compound & symmetry & system & functional & result \\
\hline
Cs3AsTe3 & R3m & (12-32) surface & r2SCAN+rVV10 & surface energy 0.28 J/m2 \\
AuCaSn & F-43m, no. 216 & (100) face & r2SCAN & work function 3.82 eV \\